DFT results

MgAg<sub>2</sub>In (Fm-3m, #225)
functional: DFT-PBE
volume: 19 Å³ per atom